Relaxed structures from a DFT study of Ru(chd)(CO)3 adsorbed on Al-terminated RuAl(100) precovered with 16.1 H per nm²

They can include metastable forms and reference structures, such as a clean host or a free molecule. Learned potentials proposed many of the starting structures, and made any amorphous part.

A slab (Al72C9H34O3Ru55), relaxed in rev-vdW-DF2 with the first 72 atoms held:
173
Lattice="12.6974 0 0 0 12.6974 0 0 0 30" pbc="T T F"
Al 0 0 6
Al 4.233 0 6
Al 8.465 0 6
Al 2.116 2.116 6
Al 6.349 2.116 6
Al 10.581 2.116 6
Al 0 4.233 6
Al 4.233 4.233 6
Al 8.465 4.233 6
Al 2.116 6.349 6
Al 6.349 6.349 6
Al 10.581 6.349 6
Al 0 8.465 6
Al 4.233 8.465 6
Al 8.465 8.465 6
Al 2.116 10.581 6
Al 6.349 10.581 6
Al 10.581 10.581 6
Ru 2.116 0 7.496
Ru 6.349 0 7.496
Ru 10.581 0 7.496
Ru 0 2.116 7.496
Ru 4.233 2.116 7.496
Ru 8.465 2.116 7.496
Ru 2.116 4.233 7.496
Ru 6.349 4.233 7.496
Ru 10.581 4.233 7.496
Ru 0 6.349 7.496
Ru 4.233 6.349 7.496
Ru 8.465 6.349 7.496
Ru 2.116 8.465 7.496
Ru 6.349 8.465 7.496
Ru 10.581 8.465 7.496
Ru 0 10.581 7.496
Ru 4.233 10.581 7.496
Ru 8.465 10.581 7.496
Al 0 0 8.993
Al 4.233 0 8.993
Al 8.465 0 8.993
Al 2.116 2.116 8.993
Al 6.349 2.116 8.993
Al 10.581 2.116 8.993
Al 0 4.233 8.993
Al 4.233 4.233 8.993
Al 8.465 4.233 8.993
Al 2.116 6.349 8.993
Al 6.349 6.349 8.993
Al 10.581 6.349 8.993
Al 0 8.465 8.993
Al 4.233 8.465 8.993
Al 8.465 8.465 8.993
Al 2.116 10.581 8.993
Al 6.349 10.581 8.993
Al 10.581 10.581 8.993
Ru 2.116 0 10.489
Ru 6.349 0 10.489
Ru 10.581 0 10.489
Ru 0 2.116 10.489
Ru 4.233 2.116 10.489
Ru 8.465 2.116 10.489
Ru 2.116 4.233 10.489
Ru 6.349 4.233 10.489
Ru 10.581 4.233 10.489
Ru 0 6.349 10.489
Ru 4.233 6.349 10.489
Ru 8.465 6.349 10.489
Ru 2.116 8.465 10.489
Ru 6.349 8.465 10.489
Ru 10.581 8.465 10.489
Ru 0 10.581 10.489
Ru 4.233 10.581 10.489
Ru 8.465 10.581 10.489
Al 2.092 2.094 11.92
Al 4.255 4.252 11.921
Al 6.351 6.315 11.938
Al 2.109 6.383 11.949
Al 8.493 8.468 11.941
Al 6.344 10.619 11.927
Al 8.464 0.009 11.983
Al 6.383 2.12 11.965
Al 10.567 2.117 11.986
Al 8.473 4.214 11.976
Al 12.668 4.238 11.965
Al 10.598 6.349 11.97
Al 0.009 8.465 11.991
Al 4.189 8.472 11.95
Al 2.107 10.572 11.974
Al 10.589 10.58 11.976
Al 4.233 12.663 11.962
Al 12.691 12.695 11.978
Ru 4.248 2.098 13.41
Ru 2.105 4.25 13.426
Ru 6.322 8.471 13.372
Ru 6.336 0.014 13.547
Ru 12.695 2.121 13.524
Ru 10.592 4.236 13.54
Ru 0.002 6.349 13.55
Ru 4.25 6.35 13.535
Ru 8.479 6.341 13.475
Ru 10.573 8.462 13.54
Ru 0 10.583 13.533
Ru 8.47 10.572 13.532
Ru 2.116 12.691 13.522
Ru 10.576 12.695 13.534
Ru 8.448 2.12 13.552
Ru 6.35 4.243 13.551
Ru 2.146 8.466 13.568
Ru 4.204 10.584 13.563
Al 2.179 2.171 14.671
Al 4.164 4.14 14.673
Al 6.34 10.536 14.679
Al 2.111 6.302 14.813
Al 6.395 6.413 14.807
Al 8.404 8.434 14.814
Al 4.348 8.446 14.934
Al 8.464 0.014 14.969
Al 12.69 0.011 14.962
Al 4.216 0.083 14.952
Al 6.29 2.131 14.978
Al 10.574 2.122 14.969
Al 0.053 4.218 14.963
Al 8.476 4.227 14.97
Al 10.582 6.343 14.968
Al 12.695 8.473 14.963
Al 2.087 10.587 14.975
Al 10.588 10.58 14.971
H 8.505 6.32 15.14
H 8.433 2.117 15.22
H 12.684 2.104 15.193
H 10.612 4.242 15.208
H 6.348 4.341 15.227
H 4.362 6.285 15.194
H 12.682 6.366 15.218
H 2.156 8.514 15.225
H 10.523 8.459 15.212
H 4.178 10.641 15.229
H 8.48 10.556 15.207
H 12.687 10.594 15.201
H 2.089 12.682 15.191
H 6.351 12.659 15.216
H 10.578 12.692 15.201
C 6.565 7.633 16.422
O 7.698 8.269 16.536
H 0.051 0.044 16.556
H 4.18 0.091 16.553
H 10.584 2.116 16.56
H 6.24 2.164 16.575
H 0.15 4.228 16.56
H 8.423 4.323 16.563
H 10.524 6.382 16.561
H 0.028 8.457 16.557
H 10.532 10.543 16.566
H 2.084 10.582 16.574
H 8.416 12.634 16.563
O 2.368 6.556 16.749
H 6.581 10.552 16.763
C 3.316 7.216 17.119
H 4.011 10.639 17.251
Ru 4.931 7.87 17.765
C 6.155 10.687 17.805
C 4.761 10.125 17.855
H 6.152 11.782 17.943
C 5.318 6.056 18.268
H 8.076 9.789 18.32
O 5.561 4.977 18.588
C 7.092 9.961 18.77
C 4.244 9.524 19.049
C 6.471 8.656 19.235
H 3.186 9.594 19.304
H 7.161 7.921 19.658
H 7.26 10.597 19.658
C 5.143 8.701 19.777
H 4.814 8.107 20.631

A slab (Al72C9H34O3Ru55), relaxed in rev-vdW-DF2 with the first 72 atoms held:
173
Lattice="12.6974 0 0 0 12.6974 0 0 0 30" pbc="T T F"
Al 0 0 6
Al 4.233 0 6
Al 8.465 0 6
Al 2.116 2.116 6
Al 6.349 2.116 6
Al 10.581 2.116 6
Al 0 4.233 6
Al 4.233 4.233 6
Al 8.465 4.233 6
Al 2.116 6.349 6
Al 6.349 6.349 6
Al 10.581 6.349 6
Al 0 8.465 6
Al 4.233 8.465 6
Al 8.465 8.465 6
Al 2.116 10.581 6
Al 6.349 10.581 6
Al 10.581 10.581 6
Ru 2.116 0 7.496
Ru 6.349 0 7.496
Ru 10.581 0 7.496
Ru 0 2.116 7.496
Ru 4.233 2.116 7.496
Ru 8.465 2.116 7.496
Ru 2.116 4.233 7.496
Ru 6.349 4.233 7.496
Ru 10.581 4.233 7.496
Ru 0 6.349 7.496
Ru 4.233 6.349 7.496
Ru 8.465 6.349 7.496
Ru 2.116 8.465 7.496
Ru 6.349 8.465 7.496
Ru 10.581 8.465 7.496
Ru 0 10.581 7.496
Ru 4.233 10.581 7.496
Ru 8.465 10.581 7.496
Al 0 0 8.993
Al 4.233 0 8.993
Al 8.465 0 8.993
Al 2.116 2.116 8.993
Al 6.349 2.116 8.993
Al 10.581 2.116 8.993
Al 0 4.233 8.993
Al 4.233 4.233 8.993
Al 8.465 4.233 8.993
Al 2.116 6.349 8.993
Al 6.349 6.349 8.993
Al 10.581 6.349 8.993
Al 0 8.465 8.993
Al 4.233 8.465 8.993
Al 8.465 8.465 8.993
Al 2.116 10.581 8.993
Al 6.349 10.581 8.993
Al 10.581 10.581 8.993
Ru 2.116 0 10.489
Ru 6.349 0 10.489
Ru 10.581 0 10.489
Ru 0 2.116 10.489
Ru 4.233 2.116 10.489
Ru 8.465 2.116 10.489
Ru 2.116 4.233 10.489
Ru 6.349 4.233 10.489
Ru 10.581 4.233 10.489
Ru 0 6.349 10.489
Ru 4.233 6.349 10.489
Ru 8.465 6.349 10.489
Ru 2.116 8.465 10.489
Ru 6.349 8.465 10.489
Ru 10.581 8.465 10.489
Ru 0 10.581 10.489
Ru 4.233 10.581 10.489
Ru 8.465 10.581 10.489
Al 2.116 2.125 11.899
Al 6.349 2.118 11.906
Al 10.58 2.114 11.909
Al 6.355 6.324 11.927
Al 2.108 6.355 11.943
Al 4.197 8.464 11.937
Al 8.497 8.468 11.945
Al 2.104 10.574 11.911
Al 6.357 10.607 11.912
Al -0.001 4.246 11.965
Al 4.234 4.235 11.955
Al 8.467 4.227 11.954
Al 10.597 6.364 11.967
Al -0.001 8.46 11.984
Al 10.574 10.568 11.964
Al 4.236 12.694 11.954
Al 8.466 12.69 11.965
Al 12.687 12.692 11.956
Ru 6.328 8.47 13.364
Ru 2.113 0.007 13.516
Ru 0.002 2.115 13.509
Ru 4.231 2.119 13.52
Ru 8.462 2.112 13.514
Ru 2.119 4.25 13.536
Ru 10.584 4.25 13.53
Ru 6.352 4.257 13.537
Ru 4.249 6.344 13.515
Ru 8.479 6.337 13.489
Ru 4.218 10.583 13.548
Ru 12.668 10.586 13.531
Ru 6.342 12.686 13.548
Ru 10.575 12.676 13.548
Ru 0.003 6.351 13.565
Ru 2.149 8.461 13.553
Ru 10.571 8.466 13.563
Ru 8.474 10.576 13.559
Al 10.58 2.12 14.643
Al 2.109 2.128 14.655
Al 6.354 2.13 14.651
Al 6.346 10.501 14.677
Al 2.079 10.582 14.652
Al 2.122 6.358 14.807
Al 6.383 6.423 14.801
Al 8.388 8.426 14.822
Al 4.231 0.01 14.932
Al 4.245 4.242 14.926
Al 8.469 4.25 14.943
Al 4.383 8.425 14.907
Al 12.682 12.693 14.947
Al 12.684 4.241 14.952
Al 10.575 6.362 14.966
Al 12.687 8.466 14.956
Al 10.575 10.561 14.992
Al 8.464 12.686 14.959
H 2.113 0.023 15.204
H 6.339 0.002 15.231
H 10.577 0.006 15.229
H 0.014 2.114 15.197
H 4.209 2.122 15.209
H 8.475 2.115 15.201
H 2.119 4.238 15.219
H 10.575 4.229 15.211
H 6.349 4.326 15.221
H 0.017 6.343 15.24
H 4.343 6.299 15.176
H 8.494 6.313 15.159
H 10.517 8.462 15.238
H 2.193 8.584 15.229
H 8.471 10.546 15.241
H 4.12 10.576 15.23
H 12.689 10.59 15.212
C 6.551 7.627 16.424
H 4.18 0.066 16.539
H 4.224 4.202 16.532
H 8.432 4.186 16.547
H 0.06 0.047 16.551
H 8.418 0.053 16.565
H 0.033 4.149 16.553
H 10.526 6.355 16.563
O 7.688 8.258 16.554
H 0.094 8.52 16.555
H 10.545 10.567 16.591
O 2.371 6.554 16.738
H 6.465 10.575 16.754
C 3.338 7.178 17.122
H 3.912 10.622 17.279
Ru 4.921 7.869 17.796
C 6.05 10.716 17.798
C 4.674 10.109 17.871
H 6.021 11.811 17.925
H 8.001 9.878 18.288
C 5.412 6.108 18.393
O 5.768 5.115 18.849
C 7.022 10.029 18.757
C 4.191 9.502 19.081
C 6.449 8.709 19.238
H 3.139 9.545 19.366
H 7.188 10.68 19.634
H 7.167 8.003 19.661
C 5.128 8.719 19.803
H 4.829 8.125 20.668

A slab (Al72C9H34O3Ru55), relaxed in rev-vdW-DF2 with the first 72 atoms held:
173
Lattice="12.6974 0 0 0 12.6974 0 0 0 30" pbc="T T F"
Al 0 0 6
Al 4.233 0 6
Al 8.465 0 6
Al 2.116 2.116 6
Al 6.349 2.116 6
Al 10.581 2.116 6
Al 0 4.233 6
Al 4.233 4.233 6
Al 8.465 4.233 6
Al 2.116 6.349 6
Al 6.349 6.349 6
Al 10.581 6.349 6
Al 0 8.465 6
Al 4.233 8.465 6
Al 8.465 8.465 6
Al 2.116 10.581 6
Al 6.349 10.581 6
Al 10.581 10.581 6
Ru 2.116 0 7.496
Ru 6.349 0 7.496
Ru 10.581 0 7.496
Ru 0 2.116 7.496
Ru 4.233 2.116 7.496
Ru 8.465 2.116 7.496
Ru 2.116 4.233 7.496
Ru 6.349 4.233 7.496
Ru 10.581 4.233 7.496
Ru 0 6.349 7.496
Ru 4.233 6.349 7.496
Ru 8.465 6.349 7.496
Ru 2.116 8.465 7.496
Ru 6.349 8.465 7.496
Ru 10.581 8.465 7.496
Ru 0 10.581 7.496
Ru 4.233 10.581 7.496
Ru 8.465 10.581 7.496
Al 0 0 8.993
Al 4.233 0 8.993
Al 8.465 0 8.993
Al 2.116 2.116 8.993
Al 6.349 2.116 8.993
Al 10.581 2.116 8.993
Al 0 4.233 8.993
Al 4.233 4.233 8.993
Al 8.465 4.233 8.993
Al 2.116 6.349 8.993
Al 6.349 6.349 8.993
Al 10.581 6.349 8.993
Al 0 8.465 8.993
Al 4.233 8.465 8.993
Al 8.465 8.465 8.993
Al 2.116 10.581 8.993
Al 6.349 10.581 8.993
Al 10.581 10.581 8.993
Ru 2.116 0 10.489
Ru 6.349 0 10.489
Ru 10.581 0 10.489
Ru 0 2.116 10.489
Ru 4.233 2.116 10.489
Ru 8.465 2.116 10.489
Ru 2.116 4.233 10.489
Ru 6.349 4.233 10.489
Ru 10.581 4.233 10.489
Ru 0 6.349 10.489
Ru 4.233 6.349 10.489
Ru 8.465 6.349 10.489
Ru 2.116 8.465 10.489
Ru 6.349 8.465 10.489
Ru 10.581 8.465 10.489
Ru 0 10.581 10.489
Ru 4.233 10.581 10.489
Ru 8.465 10.581 10.489
Al 4.24 0.005 11.919
Al 0 4.247 11.918
Al 6.374 6.304 11.931
Al 4.183 8.482 11.932
Al 8.5 8.466 11.945
Al 6.351 10.611 11.919
Al 12.684 12.685 11.91
Al 8.462 0.005 11.964
Al 2.124 2.121 11.958
Al 6.351 2.123 11.979
Al 10.567 2.114 11.969
Al 4.239 4.223 11.958
Al 8.454 4.214 11.966
Al 2.099 6.357 11.953
Al 10.595 6.357 11.971
Al 0.001 8.461 11.976
Al 2.109 10.579 11.961
Al 10.584 10.571 11.971
Ru 4.255 6.363 13.422
Ru 6.32 8.452 13.356
Ru 2.109 0.003 13.517
Ru 0.004 2.113 13.506
Ru 4.227 2.156 13.541
Ru 2.131 4.233 13.549
Ru 6.35 4.239 13.548
Ru 10.56 4.23 13.518
Ru 8.473 6.337 13.483
Ru 8.481 10.568 13.545
Ru 12.694 10.559 13.53
Ru 6.363 12.695 13.536
Ru 10.552 12.691 13.529
Ru 8.457 2.111 13.553
Ru 0.018 6.372 13.559
Ru 2.132 8.489 13.563
Ru 10.574 8.461 13.565
Ru 4.207 10.553 13.571
Al 4.237 0.026 14.637
Al 12.678 4.236 14.645
Al 12.672 12.688 14.648
Al 6.353 10.497 14.661
Al 2.217 6.37 14.793
Al 6.322 6.402 14.822
Al 8.383 8.415 14.807
Al 4.26 4.341 14.949
Al 4.341 8.347 14.899
Al 8.459 0.001 14.98
Al 2.132 2.129 14.962
Al 6.345 2.133 14.976
Al 10.562 2.118 14.951
Al 8.453 4.241 14.963
Al 10.568 6.351 14.956
Al 12.689 8.461 14.986
Al 2.087 10.58 14.964
Al 10.579 10.566 14.976
H 8.486 6.309 15.149
H 2.07 0.01 15.201
H 0.008 2.096 15.19
H 8.46 2.117 15.224
H 4.226 2.189 15.216
H 2.071 4.238 15.232
H 6.372 4.246 15.22
H 10.57 4.233 15.196
H 0.061 6.324 15.241
H 2.118 8.545 15.226
H 10.513 8.462 15.239
H 8.491 10.547 15.223
H 4.207 10.603 15.247
H 12.688 10.592 15.209
H 6.325 12.656 15.22
H 10.579 12.691 15.208
H 10.689 2.117 16.547
H 4.232 4.325 16.548
C 6.598 7.59 16.473
H 2.063 2.064 16.564
H 6.284 2.054 16.572
H 8.435 4.293 16.56
H 10.579 6.31 16.554
O 7.717 8.246 16.55
H 0.036 8.474 16.581
H 10.599 10.608 16.576
H 2.062 10.687 16.568
H 8.427 12.635 16.576
O 2.408 6.567 16.741
H 6.547 10.551 16.747
C 3.406 7.159 17.104
H 3.97 10.54 17.236
Ru 4.987 7.833 17.807
C 4.746 10.075 17.848
C 6.119 10.691 17.785
H 6.093 11.789 17.914
H 8.066 9.855 18.297
C 5.424 6.068 18.456
C 7.084 10.012 18.757
O 5.739 5.079 18.948
C 4.247 9.487 19.062
C 6.503 8.699 19.25
H 3.19 9.537 19.327
H 7.248 10.672 19.628
H 7.217 7.998 19.69
C 5.177 8.717 19.805
H 4.873 8.136 20.676

A slab (Al72C9H34O3Ru55), relaxed in rev-vdW-DF2 with the first 72 atoms held:
173
Lattice="12.6974 0 0 0 12.6974 0 0 0 30" pbc="T T F"
Al 0 0 6
Al 4.233 0 6
Al 8.465 0 6
Al 2.116 2.116 6
Al 6.349 2.116 6
Al 10.581 2.116 6
Al 0 4.233 6
Al 4.233 4.233 6
Al 8.465 4.233 6
Al 2.116 6.349 6
Al 6.349 6.349 6
Al 10.581 6.349 6
Al 0 8.465 6
Al 4.233 8.465 6
Al 8.465 8.465 6
Al 2.116 10.581 6
Al 6.349 10.581 6
Al 10.581 10.581 6
Ru 2.116 0 7.496
Ru 6.349 0 7.496
Ru 10.581 0 7.496
Ru 0 2.116 7.496
Ru 4.233 2.116 7.496
Ru 8.465 2.116 7.496
Ru 2.116 4.233 7.496
Ru 6.349 4.233 7.496
Ru 10.581 4.233 7.496
Ru 0 6.349 7.496
Ru 4.233 6.349 7.496
Ru 8.465 6.349 7.496
Ru 2.116 8.465 7.496
Ru 6.349 8.465 7.496
Ru 10.581 8.465 7.496
Ru 0 10.581 7.496
Ru 4.233 10.581 7.496
Ru 8.465 10.581 7.496
Al 0 0 8.993
Al 4.233 0 8.993
Al 8.465 0 8.993
Al 2.116 2.116 8.993
Al 6.349 2.116 8.993
Al 10.581 2.116 8.993
Al 0 4.233 8.993
Al 4.233 4.233 8.993
Al 8.465 4.233 8.993
Al 2.116 6.349 8.993
Al 6.349 6.349 8.993
Al 10.581 6.349 8.993
Al 0 8.465 8.993
Al 4.233 8.465 8.993
Al 8.465 8.465 8.993
Al 2.116 10.581 8.993
Al 6.349 10.581 8.993
Al 10.581 10.581 8.993
Ru 2.116 0 10.489
Ru 6.349 0 10.489
Ru 10.581 0 10.489
Ru 0 2.116 10.489
Ru 4.233 2.116 10.489
Ru 8.465 2.116 10.489
Ru 2.116 4.233 10.489
Ru 6.349 4.233 10.489
Ru 10.581 4.233 10.489
Ru 0 6.349 10.489
Ru 4.233 6.349 10.489
Ru 8.465 6.349 10.489
Ru 2.116 8.465 10.489
Ru 6.349 8.465 10.489
Ru 10.581 8.465 10.489
Ru 0 10.581 10.489
Ru 4.233 10.581 10.489
Ru 8.465 10.581 10.489
Al 4.239 0.004 11.911
Al 12.683 -0.001 11.901
Al 0 4.237 11.909
Al 6.357 6.312 11.935
Al 2.118 6.355 11.945
Al 0.003 8.463 11.916
Al 4.199 8.462 11.931
Al 8.487 8.467 11.935
Al 2.112 10.579 11.95
Al 6.352 10.61 11.913
Al 8.465 0.004 11.963
Al 2.123 2.12 11.952
Al 6.354 2.123 11.972
Al 10.566 2.114 11.967
Al 4.241 4.238 11.957
Al 8.455 4.215 11.965
Al 10.591 6.353 11.958
Al 10.578 10.576 11.961
Ru 6.325 8.467 13.362
Ru 2.105 0.001 13.522
Ru 0.003 2.112 13.5
Ru 4.224 2.144 13.527
Ru 6.349 4.237 13.539
Ru 10.564 4.235 13.525
Ru 8.484 6.342 13.486
Ru 4.249 6.355 13.509
Ru 12.694 10.586 13.518
Ru 6.365 12.695 13.531
Ru 10.556 12.688 13.536
Ru 8.463 2.11 13.553
Ru 2.13 4.235 13.551
Ru 0.01 6.351 13.555
Ru 2.158 8.485 13.578
Ru 10.552 8.462 13.561
Ru 4.199 10.564 13.558
Ru 8.485 10.567 13.551
Al 4.241 0.027 14.63
Al 12.678 4.212 14.649
Al 12.689 8.478 14.647
Al 12.672 0.01 14.654
Al 6.353 10.508 14.652
Al 2.157 6.356 14.796
Al 6.384 6.401 14.798
Al 8.365 8.425 14.822
Al 2.123 2.123 14.949
Al 10.56 2.119 14.948
Al 4.261 4.238 14.946
Al 4.394 8.429 14.933
Al 8.457 0.003 14.974
Al 6.357 2.13 14.96
Al 8.449 4.232 14.953
Al 10.556 6.343 14.959
Al 2.092 10.593 14.956
Al 10.57 10.576 14.971
H 2.075 0.007 15.21
H 0.005 2.093 15.187
H 4.227 2.125 15.207
H 8.465 2.114 15.225
H 10.573 4.239 15.205
H 2.092 4.261 15.238
H 6.345 4.294 15.216
H 0.042 6.312 15.25
H 4.346 6.315 15.171
H 8.496 6.314 15.156
H 2.182 8.543 15.246
H 10.474 8.457 15.24
H 8.49 10.54 15.232
H 4.194 10.623 15.238
H 12.688 10.625 15.205
H 6.317 12.662 15.216
H 10.59 12.69 15.218
C 6.545 7.626 16.411
H 10.697 2.119 16.545
H 4.215 4.308 16.543
H 2.065 2.07 16.554
H 6.275 2.061 16.557
H 8.438 4.299 16.551
H 10.623 6.359 16.562
O 7.69 8.248 16.552
H 2.017 10.635 16.568
H 10.656 10.553 16.576
H 8.434 12.634 16.571
O 2.354 6.603 16.741
H 6.568 10.569 16.734
C 3.326 7.23 17.123
H 3.987 10.663 17.216
Ru 4.914 7.917 17.781
C 4.746 10.171 17.828
C 6.14 10.737 17.766
H 6.153 11.835 17.886
H 8.056 9.848 18.298
C 5.389 6.155 18.401
C 7.074 10.03 18.748
O 5.743 5.172 18.878
C 4.225 9.593 19.035
C 6.452 8.733 19.232
H 3.169 9.673 19.294
H 7.244 10.684 19.623
H 7.143 8.008 19.671
C 5.125 8.787 19.779
H 4.797 8.214 20.647

A slab (Al72C9H34O3Ru55), relaxed in rev-vdW-DF2 with the first 72 atoms held:
173
Lattice="12.6974 0 0 0 12.6974 0 0 0 30" pbc="T T F"
Al 0 0 6
Al 4.233 0 6
Al 8.465 0 6
Al 2.116 2.116 6
Al 6.349 2.116 6
Al 10.581 2.116 6
Al 0 4.233 6
Al 4.233 4.233 6
Al 8.465 4.233 6
Al 2.116 6.349 6
Al 6.349 6.349 6
Al 10.581 6.349 6
Al 0 8.465 6
Al 4.233 8.465 6
Al 8.465 8.465 6
Al 2.116 10.581 6
Al 6.349 10.581 6
Al 10.581 10.581 6
Ru 2.116 0 7.496
Ru 6.349 0 7.496
Ru 10.581 0 7.496
Ru 0 2.116 7.496
Ru 4.233 2.116 7.496
Ru 8.465 2.116 7.496
Ru 2.116 4.233 7.496
Ru 6.349 4.233 7.496
Ru 10.581 4.233 7.496
Ru 0 6.349 7.496
Ru 4.233 6.349 7.496
Ru 8.465 6.349 7.496
Ru 2.116 8.465 7.496
Ru 6.349 8.465 7.496
Ru 10.581 8.465 7.496
Ru 0 10.581 7.496
Ru 4.233 10.581 7.496
Ru 8.465 10.581 7.496
Al 0 0 8.993
Al 4.233 0 8.993
Al 8.465 0 8.993
Al 2.116 2.116 8.993
Al 6.349 2.116 8.993
Al 10.581 2.116 8.993
Al 0 4.233 8.993
Al 4.233 4.233 8.993
Al 8.465 4.233 8.993
Al 2.116 6.349 8.993
Al 6.349 6.349 8.993
Al 10.581 6.349 8.993
Al 0 8.465 8.993
Al 4.233 8.465 8.993
Al 8.465 8.465 8.993
Al 2.116 10.581 8.993
Al 6.349 10.581 8.993
Al 10.581 10.581 8.993
Ru 2.116 0 10.489
Ru 6.349 0 10.489
Ru 10.581 0 10.489
Ru 0 2.116 10.489
Ru 4.233 2.116 10.489
Ru 8.465 2.116 10.489
Ru 2.116 4.233 10.489
Ru 6.349 4.233 10.489
Ru 10.581 4.233 10.489
Ru 0 6.349 10.489
Ru 4.233 6.349 10.489
Ru 8.465 6.349 10.489
Ru 2.116 8.465 10.489
Ru 6.349 8.465 10.489
Ru 10.581 8.465 10.489
Ru 0 10.581 10.489
Ru 4.233 10.581 10.489
Ru 8.465 10.581 10.489
Al 10.579 2.091 11.918
Al 8.444 4.207 11.919
Al 6.32 6.323 11.917
Al 10.61 6.378 11.919
Al 8.487 8.494 11.923
Al 6.35 10.61 11.923
Al 12.695 12.691 11.922
Al 4.249 0.008 11.969
Al 2.134 2.127 11.973
Al 6.336 2.119 11.97
Al 0.033 4.243 11.957
Al 4.224 4.231 11.989
Al 2.116 6.347 11.984
Al 0.005 8.451 11.98
Al 4.199 8.46 11.961
Al 2.103 10.569 11.968
Al 10.585 10.579 11.969
Al 8.459 12.695 11.965
Ru 10.595 4.235 13.423
Ru 8.465 6.351 13.427
Ru 6.336 8.468 13.422
Ru 6.358 0.011 13.548
Ru 0.016 2.13 13.522
Ru 8.439 2.104 13.537
Ru 0.003 6.342 13.547
Ru 4.227 6.354 13.54
Ru 12.685 10.549 13.532
Ru 4.207 10.576 13.512
Ru 2.141 12.695 13.502
Ru 4.242 2.12 13.551
Ru 2.105 4.233 13.556
Ru 6.353 4.233 13.559
Ru 2.12 8.461 13.55
Ru 10.576 8.47 13.573
Ru 8.492 10.598 13.558
Ru 10.563 12.695 13.564
Al 0.029 12.681 14.637
Al 10.575 2.189 14.662
Al 8.539 4.282 14.687
Al 10.54 6.289 14.695
Al 6.385 6.411 14.69
Al 8.382 8.416 14.693
Al 6.331 10.533 14.66
Al 8.451 0.004 15.002
Al 2.134 2.125 14.963
Al 6.331 2.124 14.992
Al 4.22 4.242 14.973
Al 12.648 4.239 14.981
Al 2.119 6.348 14.988
Al 0.017 8.445 14.991
Al 4.283 8.466 14.967
Al 2.115 10.568 14.96
Al 10.593 10.572 15.006
Al 4.233 12.693 14.952
H 2.122 -0.001 15.179
H 0.019 2.053 15.207
H 4.233 2.109 15.222
H 8.444 2.105 15.217
H 2.086 4.232 15.224
H 6.359 4.251 15.236
H 0.022 6.349 15.218
H 4.213 6.345 15.211
H 2.145 8.466 15.219
H 10.575 8.456 15.25
H 4.183 10.593 15.185
H 8.475 10.595 15.239
H 12.696 10.569 15.208
H 6.35 12.683 15.224
H 10.616 0.059 15.252
H 4.26 12.608 16.54
H 8.455 0.014 16.602
H 2.059 2.046 16.554
H 6.41 2.169 16.586
H 12.567 4.202 16.579
H 4.276 4.279 16.569
H 2.12 6.346 16.579
H 12.657 8.423 16.584
H 4.355 8.498 16.566
H 10.596 10.6 16.603
H 2.054 10.65 16.552
H 1.742 0.121 18.232
H 4.384 2.748 18.376
H 3.254 11.118 18.57
H 6.092 0.878 18.721
C 4.105 1.8 18.84
C 5.052 0.757 19.029
C 2.172 0.19 19.251
C 2.809 1.557 19.404
H 2.118 2.404 19.411
C 3.196 11.759 19.47
C 4.575 12.317 19.759
H 1.327 0.096 19.95
H 5.326 11.582 20.066
H 2.885 11.102 20.295
Ru 4.393 1.487 21.003
C 4.202 3.323 21.533
O 4.059 4.427 21.835
C 6.074 1.271 21.904
C 3.261 0.696 22.329
O 7.088 1.104 22.429
O 2.546 0.178 23.071
